Simulation summary

orthorhombic ScAlGe [Cmcm, no. 63] / DFT (r2SCAN) / calculated band gap: 0.00 eV
tetragonal KNa$_{4}$Ca$_{4}$(AsO$_{4}$)$_{4}$F [I4/m, no. 87] / hybrid DFT (HSE06) / calculated band gap: 5.61 eV
monoclinic Ba$_{3}$Be$_{4}$Si$_{4}$B$_{4}$O$_{21}$ [Pc, no. 7] / hybrid DFT (HSE06) / calculated band gap: 7.85 eV
rhombohedral Y$_{2}$IrAlH$_{12}$ [R3m, no. 160] / r²SCANh / calculated band gap: 3.67 eV
TlPdSe2 [R-3m] / hybrid DFT (HSE06) / calculated band gap: 0.62 eV
Zn4In2As3I5 [Pmm2] / DFT (r2SCAN) / calculated band gap: 0.79 eV
orthorhombic Li$_{2}$Zn$_{3}$Ge$_{3}$O$_{4}$N$_{4}$ [P222$_{1}$, no. 17] / hybrid DFT (HSE06) / calculated band gap: 3.56 eV
rhombohedral CdGaPS [R3m, no. 160] / r²SCANh / calculated band gap: 2.24 eV